Within r2SCAN on HSE06 geometries, the Ge(Si)–F(O) pair in alpha-quartz silicon dioxide [P3221] (charge 0, spin 1/2, about C1 symmetry, nucleus: O with 1 Si at 1.62 Å and 1 Ge at 1.76 Å, 1.76 Å from the atom with the most spin, mean of 2 alike) is found to have a quadrupole coupling eQVzz/h of ¹⁷O of -5.34 MHz and a net spin on the atom (in its Voronoi cell) of 0.110 electrons. Within r2SCAN on HSE06 geometries, a Ru(Zn) center in ZnO (zinc(II) oxide) (charge +1, spin 5/2, about C3v symmetry, nucleus: O with 4 Zn at 1.95 to 1.97 Å, 4.98 Å from the atom with the most spin, mean of 9 alike) is found to have a quadrupole coupling eQVzz/h of ¹⁷O of -0.21 MHz and a net spin on the atom (in its Voronoi cell) of 0.006 electrons. A Nb(Hf) center in m-hafnium dioxide (charge -1, spin 1, about C1 symmetry, nucleus: O with 3 Hf at 2.11 to 2.21 Å and 1 Nb at 2.26 Å, 2.26 Å from the atom with the most spin) was studied in r2SCAN on HSE06 geometries, where its quadrupole coupling eQVzz/h of ¹⁷O equals -1.05 MHz and its net spin on the atom (in its Voronoi cell) equals 0.047 electrons. Within r2SCAN on HSE06 geometries, the V(Zn)–Al(Ga) pair in monoclinic InGaZnO4 (IGZO) [P2/m] (Ga and Zn ordered in rows, charge -1, spin 1/2, about C1 symmetry, nucleus: O with 2 Ga at 1.87 to 2.15 Å and 2 Zn at 2.00 to 2.03 Å, 2.54 Å from the atom with the most spin) (remark: this charge is never the stable one) is found to have a quadrupole coupling eQVzz/h of ¹⁷O of -2.60 MHz and a net spin on the atom (in its Voronoi cell) of 0.080 electrons. Within r2SCAN on HSE06 geometries, a Cu(Zr) center in baddeleyite (zirconium oxide) (charge 0, spin 1/2, about C1 symmetry, nucleus: O with 3 Zr at 2.07 to 2.18 Å, 2.67 Å from the atom with the most spin) is found to have a quadrupole coupling eQVzz/h of ¹⁷O of 0.96 MHz and a net spin on the atom (in its Voronoi cell) of 0.035 electrons. Within r2SCAN on HSE06 geometries, a Fe(Al) center in α-aluminium oxide (charge 0, spin 5/2, about C3 symmetry, nucleus: O with 3 Al at 1.85 to 1.97 Å and 1 Fe at 2.07 Å, 2.07 Å from the atom with the most spin, mean of 3 alike) is found to have a quadrupole coupling eQVzz/h of ¹⁷O of 2.27 MHz and a net spin on the atom (in its Voronoi cell) of 0.098 electrons. Within r2SCAN on HSE06 geometries, O on N's site next to P on Si's site in beta-Si3N4 [P63/m] (charge -1, spin 1/2, on the N site with 3 Si at a mean 1.73 Å, about C1 symmetry, nucleus: O with 2 Si at 1.63 Å, part of the defect, 3.57 Å from the atom with the most spin) (remark: this charge is never the stable one) is found to have a quadrupole coupling eQVzz/h of ¹⁷O of -5.54 MHz and a net spin on the atom (in its Voronoi cell) of 0.001 electrons. The V(O)–V(O) pair in A-type lanthanum(III) oxide (charge +1, spin 1/2, on the O site with 6 La at a mean 2.73 Å and the O site with 4 La at a mean 2.39 Å, about Cs symmetry, nucleus: O with 6 La at 2.55 to 2.80 Å, 6.18 Å from the atom with the most spin, mean of 2 alike) was studied in r2SCAN on HSE06 geometries, where its quadrupole coupling eQVzz/h of ¹⁷O equals 0.36 MHz and its net spin on the atom (in its Voronoi cell) equals 0.006 electrons.